DFT results

When Co3GeSi5 (P-3m1) is calculated with r2SCAN, the bulk modulus B_0 is 183 GPa.
We ran r2SCAN on Ni₂CuZn₄ (I4/mmm) and found that its bulk modulus B_0 is 139 GPa.
We ran r2SCAN on LaSiO₂N (C2/c) and found that its bulk modulus B_0 is 127 GPa.
We ran r2SCAN on Y₅Sn₄ (P6₃/mcm) and found that its bulk modulus B_0 is 64 GPa.